r²SCAN run on Sc3Se4 (space group R-3m) finished: signed spin polarisation of the current (majority +, minority −) = 0.00 %, lowest Drude plasma frequency in any crystal direction = 0.41 eV, intraband plasma frequency maximised over crystal directions = 2.86 eV, resistivity–mean free path product = 36.6 10⁻¹⁶ Ω m², ρλ along the best axis = 24.7 10⁻¹⁶ Ω m², vF (rms) = 4.04 10⁵ m/s
HSE run on MgHfO₃ (space group R3c) finished: calculated smallest direct gap = 6.93 eV, calculated SOC-corrected band gap = 6.89 eV, crystallographic density Dx = 7.32 g/cc, signed distance to the hull of all other phases (positive above) = 29 meV/atom
HSE run on Ca₂ZnAsN (space group P2₁/m) finished: a-axis lattice thermal conductivity at room temperature (BTE, HSE06) = 3.87 W/m·K, bb component of the lattice thermal conductivity tensor at room temperature (BTE with HSE06 force constants) = 4.81 W/m·K, HSE06 lattice thermal conductivity κ_lat in the c direction at room temperature from the phonon Boltzmann equation = 2.66 W/m·K, κ-weighted median phonon MFP (HSE06, BTE, 300 K) = 39.2 nm, isotropic average of κl at room temperature in the absence of isotopic disorder (HSE06 Boltzmann transport calculation) = 3.87 W/m·K, 4ph share of the total scattering rate of heat-carrying phonons at room temperature (HSE06 phonon BTE) = 5.2 %
r2SCAN+rVV10 run on AgCd₂InS₄ (space group Cm) finished: shear modulus μ = 14 GPa, modulus of elasticity = 40 GPa
r²SCAN run on TiSn₃O₈ (space group Immm) finished: crystallographic density Dx = 6.30 g/cc, signed distance to the hull of all other phases (positive above) = 28 meV/atom, cohesion energy = 5.31 eV/atom
r2SCAN+U run on Sr2CuTeO6 (space group I4/m) finished: calculated smallest direct gap = 2.23 eV, calculated SOC-corrected band gap = 2.06 eV
Boltzmann equation in r2SCAN+rVV10 run on HgCdPCl (space group Pmma) finished: wave-like tunneling fraction of the lattice thermal conductivity at room temperature from the Boltzmann transport equation with r2SCAN = 6.18 %, ratio of maximum to minimum directional lattice thermal conductivity at room temperature from the Boltzmann transport equation with the r2SCAN functional = 2.93, lowest directional κL at room temperature (r2SCAN, phonon BTE) = 0.74 W/m·K, r2SCAN Boltzmann-equation mean phonon linewidth relative to frequency at room temperature = 3.30 %, direction-averaged lattice thermal conductivity κL at room temperature from dispersion-corrected r2SCAN = 1.65 W/m·K
HSE run on CsMnH₃ (space group R3̄m) finished: calculated smallest direct gap = 2.03 eV, calculated SOC-corrected band gap = 2.03 eV
Meep, on r2SCAN+U with the gap of HSE06 run on LiV(PO₄)F (space group P1̄) finished: polarization extinction ratio (PER) of the wire grid at 193 nm = 3.6 dB, wire-grid transmittance T at λ = 193 nm = 76 %
r2SCAN, with independent particles run on TiVO₃ (space group R3c), gap: own, wavelength: 365, period: 100, width: 30, height: 150 finished: thin-film refractive index (n) at λ = 365 nm = 2.18, k_film(365 nm) = 0.43
r²SCAN run on MnFe₂Co₃ (space group P3̄m1) finished: ⟨ε2^inter⟩ (λ = 800–2500 nm) = 30.2, average C_abs/V of a small sphere in water (λ = 700–1350 nm) = 4.6 μm² per μm³, average C_abs/V of a small sphere in water (λ = 400–700 nm) = 11.8 μm² per μm³
r2SCAN+rVV10 run on In3AlBi4 (space group P-43m) finished: formation energy = 0.06 eV/atom
r2SCAN+D4 run on ullmannite-type IrSbS finished: crystallographic density Dx = 10.37 g/cc, signed distance to the hull of all other phases (positive above) = -119 meV/atom [lab value: density 10.5 g/cm³ (tolovkite)]
r2SCAN+rVV10 run on Ta₄BTe₈ (space group Pbam) finished: magnetization M = 0.00 μB per atom
r2SCANh run on hexagonal BaAl2O4 (space group P63) (remark: without LO-TO splitting) finished: highest optical phonon frequency at Γ = 941 cm-1
r²SCAN run on rock-salt InAs finished: crystallographic density Dx = 6.86 g/cc, signed distance to the hull of all other phases (positive above) = 241 meV/atom, cohesion energy = 2.78 eV/atom, density of states at the Fermi energy = 0.58 per eV per atom [lab value: InAs (sphalerite, F-43m): density 5.71 g/cm³; InAs (zinc blende, F-43m): cohesive energy 549 kJ/mol, or 2.85 eV per atom]